Calculated properties

Crystal, Case, Functional, Remark, "Core-level Ni 2p3/2 binding energy (from the Fermi level, calibrated to one measured line) [eV]"
"bare NiSi(010), in the setting Pnma, whose b is the shortest axis", "surface Ni atom (bonded to 5 Si, and to 2 C of the adsorbate; 0.1 Å above the adsorbate-free surface's top heavy atom) beside reacted Pt(MeCp)Me3 (split into C2H6Pt (on Ni and Si), C6H7 (on Ni and Si) and CH3 (on Si)), coverage 0.89 per nm²", RPBE ΔSCF on r²SCAN+rVV10 geometries, "its lab check passed, but had no case like this; the thin slab distorts; the surface is metastable, as it has a lower form; its calibration, in a metal, may not carry over; other products may be lower", 852.81